DFT results

When Ba3Al8 (Immm, #71) is calculated with GGA-PBE, the volume per atom is 27.5 Å³/atom.